1. Re3Ta3S11Cl [P-1, #2], dopants far apart: rMS-RPBEl DOS within ~0.4 eV of EF 0.260 states/eV per atom
2. Au4Sc [I4/m, #87]: BLYP DOS within ~0.4 eV of EF 0.333 states/eV per atom
3. InTi2N MAX phase, indium-site cadmium (Cd_In), 1 of 8 replaced: r2SCAN+SOC DOS within ~0.4 eV of EF 0.505 states/eV per atom
4. La6GeSe5 [C2/m, #12], selenium-site iodine (I_Se) (site 3 of 3), 1 of 15 replaced: r2SCAN DOS within ~0.4 eV of EF 0.519 states/eV per atom
5. AgNi3CoNb [R3m, #160]: r2SCAN DOS within ~0.4 eV of EF 0.830 states/eV per atom, E_mix (ref. NbCo4Ag and NbNi4Ag, both F-43m) 46.32 meV per atom
6. scandium monogermanide [Cmcm, #63], germanium-site arsenic (As_Ge), 12.5% As substitution: r2SCAN DOS within ~0.4 eV of EF 0.444 states/eV per atom
7. Au6CaGe2 [P4/mmm, #123]: r2SCAN+rVV10 DOS within ~0.4 eV of EF 0.292 states/eV per atom
8. Pd2AgSe4 [I41/amd], Au substituting for Ag, 1 in 4: HISS DOS within ~0.4 eV of EF 0.400 states/eV per atom
9. Pb6YSr [Fm-3m, #225]: LAK DOS within ~0.4 eV of EF 0.415 states/eV per atom
10. Sr3RuO6 [R-3], neutral O vacancy (site 2 of 2), 40-atom cell: r2SCAN DOS within ~0.4 eV of EF 0.332 states/eV per atom, spin polarization P close to the Fermi level 98.05 %, total magnetization of the cell 10 μ_B, maximum local spin moment 1.533 μ_B
11. ZnAu2Pd9 [P4/mmm, #123], palladium-site copper (Cu_Pd) (site 1 of 4), 1 of 18 replaced: PBEsol DOS within ~0.4 eV of EF 1.011 states/eV per atom
12. TaW2Mo3 [P4/mmm]: HSE06 DOS within ~0.4 eV of EF 0.390 states/eV per atom
13. CuCaBN [P4/nmm, #129], calcium-site cadmium (Cd_Ca), 1 of 8 replaced: HSE06 DOS within ~0.4 eV of EF 0.222 states/eV per atom
14. Bi3Se4 [R-3m, #166]: HSE06+D3(BJ) DOS within ~0.4 eV of EF 0.308 states/eV per atom
15. Ga5Rh6Sc [C2/m, #12]: HSE06 DOS within ~0.4 eV of EF 0.244 states/eV per atom
16. SnCuHf [I4/mmm, #139], tin-site bismuth (Bi_Sn), 1 of 10 replaced: r2SCAN DOS within ~0.4 eV of EF 0.322 states/eV per atom
17. B2 RuAl [Pm-3m], Be substituting for Al, 12.5% Be: HSE06 (remark: doubtful) DOS within ~0.4 eV of EF 0.661 states/eV per atom
18. Mg2LaAg [F-43m], Sr substituting for La, 1 in 8: r2SCAN+D3(BJ) DOS within ~0.4 eV of EF 0.591 states/eV per atom
19. GaZnIr2 [Fm-3m, #225], gallium-site indium (In_Ga), 1 of 8 replaced: HSE06 DOS within ~0.4 eV of EF 0.219 states/eV per atom
20. Pd2Ca3As4 [C2/m, #12], neutral calcium-on-palladium antisite (Ca_Pd), 36-site supercell: HISS DOS within ~0.4 eV of EF 0.186 states/eV per atom
21. Nb3Mo3CoAl [R3], Fe substituting for Co, 1 in 4: r2SCAN DOS within ~0.4 eV of EF 0.835 states/eV per atom, spin polarization P close to the Fermi level 13.03 %, total magnetization of the cell 9.83 μ_B, maximum local spin moment 2.666 μ_B
22. güggenite (Cu2MgO3): LDA+U DOS within ~0.4 eV of EF 0.351 states/eV per atom
23. ReMoS3Te [Pm, #6]: r2SCAN+rVV10 DOS within ~0.4 eV of EF 0.408 states/eV per atom
24. AlMnCr [I4mm, #107], chromium-site iron (Fe_Cr), 1 of 9 replaced: r2SCAN+rVV10 DOS within ~0.4 eV of EF 0.636 states/eV per atom